Calculated properties

According to binary-encounter-Bethe (BEB) theory on Hartree-Fock orbitals with an ωB97M-V threshold, gaseous Cu(OH)(iPr-amd) (name: (N,N'-diisopropylacetamidinato)(hydroxo)copper) (remark: not checked against measurements) has an electron-impact ionization rate constant (Maxwellian EEDF, Te = 2 eV) of 6.9e-16 m³/s, an electron-impact ionization rate constant (Maxwellian EEDF, Te = 3 eV) of 4.8e-15 m³/s, an electron-impact ionization rate constant (Maxwellian EEDF, Te = 5 eV) of 3.1e-14 m³/s and an electron-impact ionization rate constant (Maxwellian EEDF, Te = 10 eV) of 1.7e-13 m³/s.
At the PBEsol ΔSCF on r²SCAN+rVV10 geometries level, a C atom (in C5H7O2; bonded to O and 2 C, and to Rh of the surface; one of 2 alike) of the adsorbed product of the step Cu(acac)2 → Cu(acac)* + acac* on bare Rh(111) surface (coverage 1.01 per nm²) (remark: its lab check passed, but had no case like this; the product may have lower forms) shows a binding energy of the C 1s photoemission line (zero at the Fermi level, calibrated using one measured line) of 285.16 eV.
According to DFT-HSE06, a defect pair of substitutional Zn on the Al site and substitutional Ca on the Al site in corundum (Al2O3) (in its lowest form at each charge) (remark: the supercell may bias an open shell's anisotropy; not checked against measurements) has a sensitivity of the defect formation energy to biaxial tensile strain in the (001) plane, charge state -1, electron chemical potential at the VBM of -583 meV/%, a dE_f/dε for uniaxial stress ∥ [100] (ε > 0 in tension, q = -1, EF = E_VBM, min. over orientations) of -256 meV/% and a maximum strain derivative of the defect formation energy over orientations, uniaxial tension along [100], charge state -1, Fermi level at the VBM of -170 meV/%.
According to r²SCAN+rVV10, a single Mg adatom on bare Ge(100), with buckled dimers (p(2×2)) (unreacted with the surface) (remark: this method missed its lab check) has an atomic binding energy to the surface, referenced to the atom in vacuum (positive if bound) of 1.93 eV.
According to B3LYP-D4/C-PCM with 12 explicit outer waters, the neutral complex [Co(C8H4O4)(H2O)5] in water (octahedral, quartet, ligand bound by 1 carboxyl O; ligand, in any protonation state: phthalate) has a mean Co–O_carboxyl distance of 2.073 angstrom, a mean bond length ⟨Co–Ow⟩ of 2.151 angstrom, a nHB donated to outer-shell waters of 7 and a hydrogen-bond number NHB (donor: outer waters, acceptor: solute) of 8.
At the B3LYP-D4/C-PCM level, the Ti-O bond-breaking step in wet etching of TiO2 (modeled by the Ti(OH)3-OTi(OH)3 cluster) by liquid water (no further explicit waters, etchant at 1 mol/L, hydrolysis) (remark: this method missed its lab check; the metal has fewer neighbors than in many solids, so may react far more easily than its film; the metal may hold too few waters; ωB97M-V's barriers on metals are below measured ones; forms with a further bridge, which can be much lower, were left out) shows a rise in G at 25 °C evaluated between the same two points as the ωB97M-V barrier of 49.2 kJ mol⁻¹.
According to DFT-r2SCAN, hexagonal OZn (space group #186) (wurtzite structure, in tension along [10-11], other stresses relaxed) has a relative change in volume ΔV/V0 under 1% tensile strain of 0.2 %, a relative change in volume ΔV/V0 under 2.5% tensile strain of 0.6 %, a relative change in volume ΔV/V0 under 5% tensile strain of 1.1 %, a relative change in volume ΔV/V0 under 7.5% tensile strain of 1.5 %, a relative change in volume ΔV/V0 under 10% tensile strain of 1.9 % and a relative change in volume ΔV/V0 under 12.5% tensile strain of 2.3 %.
At the DFT-r2SCAN level, substitutional Er on the Be site in wurtzite BeO (remark: may be far off, from a poor partition) shows a Bader charge on Er for defect charge state q = +1 of 2.07 e, a Bader charge on Er for defect charge state q = 0 of 1.57 e, a Bader charge on Er for defect charge state q = -1 of 1.72 e, a Bader charge on Er for defect charge state q = -2 of 1.29 e and a Bader charge on Er for defect charge state q = -3 of 1.39 e.
At the ωB97M-V/SMD//B3LYP-D4 with no outer waters and a literature proton hydration energy level, the aqueous half-reaction [CeF2(H2O)7]²⁺ + e⁻ ⇌ [CeF2(H2O)6]⁺ + H2O (remark: this method missed its lab check; the method's mean absolute error on like measurements is 0.49 V) shows an E° vs SHE of 1.83 V.
At the RPBE//rev-vdW-DF2 level, the surface reaction Ir(hfac)(CO)2* -> Ir(CF3C(O)CC(CF3)O)(CO)2* + H* over the (111) facet of Ir precovered with 6.2 CH3 per nm² (1.61 nm² cell, hfac: hexafluoroacetylacetonate) (remark: the barrier may be too high, as the path starts above the reactants' lowest state) shows a TS energy vs. gas-phase reactant of 4.93 eV and a coverage-induced shift of the transition-state energy from its clean-surface value, both relative to the gas phase of 4.00 eV.
According to HSE06 + one-dimensional multiphonon theory, Ir on Si's site in zinc-blende SiGe (space group F-43m) (an ordered alloy, net spin 0 μB at charge +1 and 1 μB at charge 0) (remark: from an extrapolated curve; other routes probably dominate; such values missed their lab check badly, and real capture can be far faster) has a direct multiphonon electron capture cross-section at 300 K, charge state +1 of 2.9e-20 cm², a direct multiphonon electron capture cross-section at 150 K, charge state +1 of 1.2e-23 cm², a direct multiphonon electron capture cross-section at 450 K, charge state +1 of 1.2e-18 cm², a direct multiphonon electron capture coefficient at 300 K for the defect in charge state +1 of 5.9e-13 cm³/s and a thermal activation energy of σn near 300 K, electron capture at q = +1 of 0.27 eV.
According to r²SCAN ΔSCF, an In atom (with a share of the trapped electrons; neighbours O at 2.05, 2.18, 2.19, 2.24 and 2.26 Å; nearest metal Ga at 2.80 Å; 2.08 Å from the defect) at an O vacancy (charge 0; the missing O was bonded to 3 In and 1 Ga; nearest metals Ga at 1.6 Å, In at 2.1 Å, In at 2.6 Å, In at 2.6 Å and Ga at 3.6 Å) in a-In-Ga-O (cation ratio In:Ga = 1:1) (remark: not checked against measurements; a learned potential made the glass) has an In 3d core-level binding energy shift relative to the In average in the defect-free film of -0.39 eV.
According to DFT-r2SCAN, substitutional Pd on the Ga site in CuAu-I ordered As2GaIn (net spin 0 μB at charge +1 and 1 μB at charge 0) has a ΔQ (+1/0) of 1.12 amu^½ Å and a maximum atomic displacement between charge states +1 and 0 of 0.04 angstrom.
According to DFT-r2SCAN, an additional F atom in a-Ti42C17N41 (in one cell, at the most stable site, with nearby atoms Ti 2.01, Ti 2.07, Ti 2.26 Å away) (remark: a most stable site has a host atom moved to another place, and a lower one may have been missed; a learned potential made the glass) has a F net atomic charge (Bader partitioning) of -0.78 e, an approximate partial volume of F of 1.9 Å³ and a largest displacement of any host atom (here Ti) of 2.76 angstrom.
At the harmonic transition-state theory on r²SCAN+rVV10//rev-vdW-DF2 level, the reaction RuCl2(CO)3* → RuCl(CO)3* + Cl* on Ru/Si-terminated CsCl-type RuSi(110) precovered with 5.1 Cl per nm² (0.97 nm² cell) (remark: the same calculation in rev-vdW-DF2 missed its lab check on clean surfaces' barriers; the surface itself rearranges; the layer rearranges into a higher form than its reference, and a lower one may exist; may be too fast, as any rise to the separated fragments isn't counted) shows a log10 of the reactive sticking coefficient at 300 °C, neglecting site blocking by the layer of 0.0.
At the r²SCAN+rVV10 level, MoO2Cl2 on clean TaC(100) (coverage 0.78 per nm², intact) (remark: this method missed its lab check) shows an adsorption energy (negative if bound) of -5.52 eV.
At the r²SCAN+rVV10 level, Sc/W co-substituted Hf0.5Zr0.5O2 (monoclinic, P21/c) with cation fractions of 12.5% and 6.25%, respectively (stress-free, one quasi-random Hf13Zr13Sc4W2O64 cell) shows a β angle of 99.1 deg and a cell volume normalized per cation site of 34.21 Å³.
According to HSE06 on r²SCAN geometries, a Ga atom (bonded to 4 O at 1.82 to 1.90 Å) (the highest in coupling of 4 such) in a-Ga-Zn-O (cation ratio Ga:Zn = 2:1) (defect-free, quenched sample 7) (remark: such values missed their lab check; a learned potential made the glass) has a ⁷¹Ga quadrupolar coupling constant C_Q of 17.7 MHz.
According to ωB97M-V/C-PCM//B3LYP-D4, the aqueous oxidation of the Si-Si bond of SiH(OSiH3)2-SiH3 (a cluster model of silicon's native oxide) by H2O2 with F⁻ (3 further explicit waters, etchant at 1 mol/L, its parts already together, multistep oxidation) (remark: this method missed its lab check; the change with temperature is unreliable) has a per-bond log10 TST rate (rate in s⁻¹) for 1 M preassociated etchant at T = 80 °C of 0.9.
At the rev-vdW-DF2 level, the band of the Hf-O stretch of O bonded to Ga and Hf (mixed with the Ga-O stretch of O bonded to Ga and Hf; one mode per cell) at the reacting site after the step O-H* + HfCl4 → O-HfCl3* + HCl on amorphous InGaZnO4 with 6.9 OH per nm² (1.2 nm² cell) (remark: one small patch, and a learned potential made the glass; the product may have lower forms) shows an average length of the stretching bonds of 1.877 angstrom.
At the DFT-r2SCAN level, Bi diffusion by exchange with a vacancy in cubic W (space group #223) (on W's site, paired with a vacancy of W) shows a bismuth Bader net charge in the minimum-energy state of 0.01 e, a μ(Bi) in the lowest-energy state of 0 Bohr magnetons, a relaxation volume in the lowest-energy state of -1.3 Å³ and a shortest Bi-W distance in the lowest-energy state of 2.76 angstrom.
According to ωB97X-D3(BJ), the gas-phase reaction Al(CH3)3 + SiH3OH → Al(OSiH3)(CH3)2 + CH4 (second reactant: a molecular model of a lone silanol, in its smallest model; surface modeled: silica) has an entropy of reaction at 298 K and 1 bar of -14.4 J/(mol K).
According to r²SCAN on HSE06 geometries, Al on Si's site next to B on C's site in 4H-SiC (space group P63mc) (4H polytype, charge +1, spin 1/2, on the hexagonal site of Si and the quasi-cubic site of C, about Cs symmetry, nucleus: C with 4 Si at 1.89 to 1.91 Å, 2.85 Å from the atom with the most spin, mean of 2 alike) (remark: this charge is never the stable one; probably depends on the cell's size; a mean over unlike nuclei or directions; in a test radical the isotropic part was over 25% off the all-electron value) has a ¹³C isotropic hyperfine parameter a_iso of 7.47 MHz and a ¹³C anisotropic hyperfine parameter b (A∥ = a + 2b) of 3.60 MHz.
At the DFT-r2SCAN level, Zn on Cu's site next to a vacancy of O in Cu2O (space group Pn-3m) (in its lowest form at each charge) (remark: not checked against measurements) shows a min eig(Pij), elastic dipole tensor, q = -1, EF − E_VBM = 0 (positive for expansion) of -11.8 eV, an intermediate principal double-force moment of the defect (elastic dipole, positive = expansive), charge -1, Fermi level at the top of the valence band of -11.0 eV and a largest principal value of the elastic dipole tensor in charge state -1 with the Fermi level at the VBM (positive for lattice expansion) of -10.7 eV.
At the r²SCAN+rVV10 level, the etch step (*C)3CH + CF3(g) → (*C)3C• + CHF3(g) (CF3• taking H) on diamond(111), with one H on each top C atom (0.88 nm² cell) shows a C-H distance at the transition state (a bond that the reaction forms) of 1.48 Å, a carbon–hydrogen separation in the transition state for the bond that breaks of 1.29 angstrom and a lower bound on the wavenumber of the unstable (imaginary) mode at the TS of 1229 cm⁻¹.
According to r²SCAN molecular dynamics, one impact of a neutral 25 eV Ar atom on bare anatase TiO2(101) (incident along the normal, aimed at a point 0.1 Å from the highest Ti atom, on a line that passes 1.58 Å from O at the top and 0.10 Å from Ti 0.9 Å below the top, slab at 0 K) (remark: not checked against measurements; one trajectory, not a mean) has a number of the slab's bonds left broken between the atoms that remain, after relaxing of 3 and a bond formation count in the slab between the remaining atoms, after relaxing of 3.
At the HISS level, an As vacancy in the interface region of Al2O3 on As-terminated GaAs(001) (0.7 Å into the GaAs from interface 1, the upper As-terminated (001) face of GaAs against Al2O3, at a site bonded to 2 Al + 2 Ga) (remark: one site in one model; one charge is only metastable; includes a wider rearrangement of the stack; the defect moves or rebonds away from this site; the carrier is trapped on other atoms nearby; the same calculation in HSE06 missed its lab check) shows an E(-1/-2) − EV, with EV of GaAs of 1.83 eV.
At the harmonic transition-state theory on optB88-vdW//rev-vdW-DF2 level, the reaction Mo(CH2CHCH2)Cp(CO)2* → MoCp(CO)2* + CH2CHCH2* on Mo(321) precovered with 10.8 NH per nm² (1.67 nm² cell) (remark: the same calculation in rev-vdW-DF2 missed its lab check on clean surfaces' barriers; only an estimate, as no saddle converged; may be too fast, as any rise to the separated fragments isn't counted) shows a log10 of the reactive sticking coefficient at 300 °C, neglecting site blocking by the layer of -8.6.
At the DFT-r2SCAN level, Hf0.5Zr0.5O2, polar orthorhombic phase (Pca21) ((101) film at +2% biaxial strain, one quasi-random Hf16Zr16O64 cell, uniform polarization reversal with oxygen crossing the cation planes, through Pbcm) (remark: the same calculation in r2SCAN+rVV10 missed its lab check; real films switch at far lower fields) shows a forward intrinsic coercive field (maximum-slope estimate from the switching path) of 18.2 MV/cm and an intrinsic Ec from the steepest slope of the path (backward) of 18.1 MV/cm.
According to DFT-HSE06, a defect pair of substitutional Y on the Hf site and substitutional Ta on the Hf site in HfO4Zr (space group #7) (polar orthorhombic phase, Hf and Zr in alternate (001) planes, charge +1, spin 1/2, about C1 symmetry, nucleus: Ta with 7 O at 1.93 to 2.20 Å, part of the defect, 4.32 Å from the atom with the most spin) (remark: transition-metal guests' couplings missed their lab check; a lower, rearranged state exists; the isotropic part lacks core polarization; in a test radical the isotropic part was over 25% off the all-electron value) has an axial component b of the ¹⁸¹Ta hyperfine tensor (A∥ = A_iso + 2b) of 0.36 MHz.
At the HISS level, Ti on Ga's site with added H near the interface of amorphous Al2O3 on β-Ga2O3(-201) (2.3 Å into the β-Ga2O3 from interface 1) (remark: one site in one model; its depth differs with its charge; not checked against measurements) shows an energy released on binding a free H atom, with the defect in charge state +1 both before and after of 2.38 eV, an energy released on binding a free H atom, with the defect in charge state 0 both before and after of 0.10 eV, a binding energy (positive if bound) relative to a free H atom (Fermi level at the VBM of β-Ga2O3) of 5.95 eV, a binding energy (positive if bound) relative to a free H atom (Fermi level at mid-gap of β-Ga2O3) of 3.28 eV and a binding energy (positive if bound) relative to a free H atom (Fermi level at the CBM of β-Ga2O3) of 1.14 eV.
According to DFT-r2SCAN, interstitial Cl in TiAlN2 (space group I41/amd) (another low site, Cl takes a site of N and pushes that atom out, Cl next to 3 Al and 3 Ti and 5 N, host N displaced off the lattice sites, 0.24 Å from the nearest ideal N site) (remark: not checked against measurements; the small cell strains the interstitial, raising its energy) has an energy above the r2SCAN-preferred site, which has Cl next to 3 Al, 3 Ti and 5 N with host N pushed off the lattice sites, without zero-point energy of 0.15 eV.